The etch step (*Si)2(*SiH)CF + HF(g) → (*Si)2CHF + *SiHF (HF breaking the C-Si dimer bond; C in place of the reacting Si atom) on Si(100)-(2×1), with one H on each dimer atom (1.18 nm² cell) was studied in r2SCAN+rVV10 (remark: not checked against measurements), where its adsorption energy before reaction (negative if bound) equals -0.32 eV and its reaction energy (from the separated reactants to the product) equals -2.22 eV. The reaction O-H* + SiMe3(NMe2) → O-SiMe2(NMe2)* + CH4 (first ligand exchange) on α-cristobalite SiO2(101) with 4.9 single Si-OH groups per nm² (in-plane supercell area 1.63 nm²) was studied in RPBE//r2SCAN+rVV10 (remark: not checked against measurements), where its adsorption energy before reaction (negative if bound) equals 0.02 eV, its reaction energy (from the separated reactants to the separated products) equals -1.09 eV, its reaction energy (from the separated reactants to the separated products, at the best site found) equals -1.28 eV, its reaction energy (from the separated reactants to the adsorbed products, before desorption) equals -0.89 eV and its desorption energy of the gaseous product equals -0.19 eV.